MgLa2Zn3Al4 (P-4m2) / r2SCAN / stiffness matrix element C33: 113.0 GPa / stiffness matrix element C44: 62.72 GPa / Poisson's ratio (Voigt–Reuss–Hill average): 0.215 / aggregate compressional wave velocity V$_{P}$: 5.314 km s⁻¹ / shear sound speed (polycrystalline): 3.203 km s⁻¹ / Debye temperature from elastic constants: 383.4 K
Ta$_{7}$Ru (No. 139) / HSE06 / stiffness matrix element C33: 313.2 GPa / stiffness matrix element C44: 62.30 GPa / Poisson's ratio (Voigt–Reuss–Hill average): 0.359 / aggregate compressional wave velocity V$_{P}$: 4.364 km s⁻¹ / shear sound speed (polycrystalline): 2.045 km s⁻¹ / Debye temperature from elastic constants: 264.9 K